Simulation summary

AgGaTe2 in I-42d was studied in PET-OMat-S (machine-learned potential) (remark: without LO-TO splitting), where its ω$_{max}$(Γ) equals 190 cm-1.
Within r²SCAN, Ta$_{4}$NbW in #12 ((010) biaxial strain, ε = -0.8%) is found to have a lattice constant a of 10.31 Å, a b of 3.291 Å, a unit-cell edge length c of 6.525 Å, a volumetric mass density of 15.83 g/cm³, a mean nearest-neighbour (NN) spacing of 2.795 Å and a shortest Nb–X distance (X in the first shell) of 2.821 Å.
Within r²SCAN, Y$_{2}$IrSi in #38 is found to have a lattice constant a of 3.937 Å, a b of 4.200 Å, a unit-cell edge length c of 10.64 Å, a volumetric mass density of 7.517 g/cm³ and a mean nearest-neighbour (NN) spacing of 2.722 Å.
Within GGA-PBEsol, LiAu5Al in P4/mmm (remark: without LO-TO splitting) is found to have an ω$_{max}$(Γ) of 322 cm-1.
Cu$_{4}$As in #87 was studied in HSE (remark: without LO-TO splitting), where its ω$_{max}$(Γ) equals 193 cm-1.
Within B3LYP, MgHgS2 in C2/m (on the lattice of MgHgSe2) is found to have a computed VBM–CBM gap of 2.85 eV.
Within AM05, MoRu$_{3}$ in #194 is found to have a cell volume per atom of 13.6 Å3/atom.
Within GGA-PBEsol, MgCd4S2Se3 in Imm2 is found to have a direction-averaged hole mass m$_{h}$ (harmonic mean) of 0.276 m_e.
SrMg$_{3}$S$_{4}$ in #123 was studied in LC-ωPBE, where its computed smallest direct gap equals 8.461 eV.
Within HSE12s, Y$_{3}$Sc$_{2}$Ga$_{2}$N$_{7}$ in #139 is found to have a computed smallest direct gap of 1.335 eV and a direction-averaged hole mass m$_{h}$ (harmonic mean) of 0.366 m_e.
Within r²SCAN, TaP in #109 (-2.4% [110] uniaxial strain) is found to have an average transverse strain of 0.600 %.
LiAgGa$_{2}$Te$_{4}$ in #82 (+2.4% [110] uniaxial strain) was studied in r2SCAN+D4, where its cell volume per atom equals 30.1 Å3/atom.
Within HSE, In2AlGa3Sb6 in P1 (remark: doubtful: it includes the strain energy of another functional's geometry) is found to have an E$_{f}$ of -0.24 eV per atom.
MgAcGeBr in #166 (at p = 0.5 GPa) was studied in HSE06+D3(BJ), where its lowest zone-center optical phonon frequency (negative if imaginary) equals 39.09 cm-1.
stannite Cu$_{2}$HgSiTe$_{4}$ was studied in r²SCAN (remark: without LO-TO splitting), where its ω$_{max}$(Γ) equals 350 cm-1.
Within r²SCAN, YCuOTe in #129 is found to have an E$_{f}$ of -2.03 eV per atom.
In the lab, unstrained BP (F-43m) shows a band gap of 2.1 eV (indirect). Within CAM-B3LYP, wurtzite BP (+0.8% [0001] uniaxial strain) is found to have a computed VBM–CBM gap of 4.71 eV.
WPtCu in #129 ((110) biaxial strain, ε = +2%) was studied in r2SCAN+D3(BJ)+SOC, where its cell volume per atom equals 14.2 Å3/atom.
Measurements on LaFeO3 (orthorhombic perovskite, Pnma) at ambient pressure find a saturation moment per atom of 0.0088 μB (single crystal, in a saturating field, weak ferromagnetic moment of canted antiferromagnet). Within r²SCAN, rhombohedral LaFeO$_{3}$ in #167 (at p = 7.5 GPa) is found to have a net magnetization of 0.91 μB per atom.
Cu$_{2}$MnSiSe$_{4}$ in #121 ((001) biaxial strain, ε = +0.8%) was studied in HSE, where its cell volume per atom equals 22.3 Å3/atom.
Within PET-OMat-S (machine-learned potential), In$_{2}$GaNSb$_{2}$ in #156 (remark: without LO-TO splitting) is found to have an ω$_{max}$(Γ) of 470 cm-1.
TiAu$_{4}$ in #87 (+1.5% [100] uniaxial strain) was studied in GGA-PBEsol, where its cell volume per atom equals 16.6 Å3/atom.
Within r²SCAN, ordered HgSe$_{0.75}$S$_{0.25}$ in #38 is found to have a lattice constant a of 4.339 Å, a b of 10.63 Å, a unit-cell edge length c of 10.45 Å, a volumetric mass density of 7.378 g/cm³, a mean nearest-neighbour (NN) spacing of 2.605 Å and a shortest S–X distance (X in the first shell) of 2.542 Å.
ordered ZnS$_{0.75}$Te$_{0.25}$ in #8 was studied in PET-MAD-S 1.6 (machine-learned potential), where its bulk modulus equals 66 GPa.